DFT (r2SCAN) gives the (100) surface of orthorhombic GaAl3BAs5 (Imm2) (3.9 Å thick film) an ionization potential of 5.45 eV. DFT-PBEsol predicts that the (110) surface of orthorhombic Cd2HgSSe2 (Cmc2_1) (12.8 Å thick film) has an ionization potential of 5.69 eV. hybrid DFT (HSE06) predicts that the (100) surface of orthorhombic WTiO4 (P2_12_12) (9.3 Å thick film) (remark: doubtful: this k-mesh is coarse for a metal) has an ionization potential of 6.07 eV. DFT-PBEsol predicts that the (100) surface of perovskite GdCrO3 (11.0 Å thick film) (remark: not the ground state) has an ionization potential of 3.87 eV. rev-vdW-DF2 predicts that a sheet of Hf4S4TeSe3 has an ionization potential of 5.72 eV. hybrid DFT (HSE06) predicts that the (110) surface of tetragonal Zr2Ni2GaSb (I-42d) (4.2 Å thick film) has an ionization potential of 3.83 eV. DFT (r2SCAN) gives the (010) surface of monoclinic Sr2Sc2O5 (C2/m) (6.2 Å thick film) an ionization potential of 4.29 eV. HSE06+D3 predicts that an atomically thin sheet of monoclinic Hf4ZrS5Se5 (Cm) (number of layers: 1) (remark: doubtful) has an ionization potential of 6.32 eV. DFT (r2SCAN) predicts that the (010) surface of monoclinic AuAsTe4 (C2/m) (6.3 Å thick film) has an ionization potential of 5.02 eV. DFT (r2SCAN) gives the (100) surface of tetragonal Sr2AlBiO6 (I4/m) (11.1 Å thick film) an ionization potential of 5.89 eV. DFT-PBEsol predicts that the (100) surface of tetragonal BeCu2Br4 (I-42m) (8.4 Å thick film) has an ionization potential of 5.69 eV. rSCAN predicts that the neutral Ti_Hf defect (site 2 of 4) in a sheet of Hf4TiSSe9 (30-atom supercell) has an ionization potential of 5.95 eV. DFT-PBEsol gives the (110) surface of Ba2Zr3O8 (C2/m) (17.2 Å film) an ionization potential of 5.08 eV. vdW-DF3-opt1 predicts that the (010) surface of Rb2SnZn2Te4 (C2/m) (8.9 Å film) has an ionization potential of 4.27 eV. DFT (r2SCAN) predicts that the (110) surface of monoclinic PtNiSb4 (P2/m) (6.3 Å thick film) has an ionization potential of 4.70 eV. r²SCAN+D4 gives the (100) surface of Mg2CdZn2Se5 (I-4m2) (8.2 Å film) an ionization potential of 6.02 eV. DFT-PBEsol predicts that the (11-20) surface of rhombohedral MgPb3SnS5 (R3m) (6.1 Å thick film) has an ionization potential of 4.34 eV. HISS predicts that the (010) surface of orthorhombic Rb2LiVS4 (Fddd) (9.8 Å thick film) has an ionization potential of 5.96 eV. DFT (r2SCAN) gives the (001) surface of orthorhombic RbSrCl3 (Pnma) (11.4 Å thick film) an ionization potential of 7.06 eV. r²SCAN+SOC gives the (100) surface of orthorhombic GaAl2As3 (Pmn2_1) (10.0 Å thick film) an ionization potential of 5.45 eV. BLYP gives the (100) surface of monoclinic HfTiS4 (P2_1) (11.6 Å thick film) an ionization potential of 5.59 eV. vdW-DF-cx predicts that the (110) surface of cubic KNa2P (Fm-3m) (12.7 Å thick film) has an ionization potential of 3.13 eV. hybrid DFT (HSE06) predicts that the (11-20) surface of trigonal Cs2LiIrBr6 (P-3m1) (14.9 Å thick film) has an ionization potential of 6.11 eV. HSEsol predicts that the (100) surface of monoclinic In2Al3P5 (C2) (17.8 Å thick film) has an ionization potential of 5.15 eV. DFT (LDA) predicts that the (001) surface of monoclinic LaScO3 (P2_1/m) (19.2 Å thick film) has an ionization potential of 5.62 eV. BLYP gives the (010) surface of InSb2Se (P-1) (14.0 Å film) an ionization potential of 4.43 eV. DFT-PBEsol gives the (110) surface of orthorhombic NiMoO4 (Cmcm) (14.1 Å thick film) an ionization potential of 4.53 eV. HISS predicts that the (311) surface of cuprite Cu2O (3.8 Å thick film) has an ionization potential of 5.82 eV. Measurements on Cu2O (Pn-3m) find an ionisation energy of 5.4 eV. MS-PBEl gives the (110) surface of Al2SiSe (I-42d) (4.0 Å film) an ionization potential of 5.32 eV. HSEsol+SOC gives the (110) surface of tetragonal GeTe2 (I-42d) (16.4 Å thick film) an ionization potential of 5.06 eV. DFT-PBEsol gives a thin (101)-oriented layer of CaCl2 (around 14 angstroms thick, outermost chlorine swapped out for bromine) an ionization potential of 6.90 eV. LAK gives the (11-20) surface of rhombohedral InGaAl3P5 (R3m) (7.8 Å thick film) an ionization potential of 5.95 eV.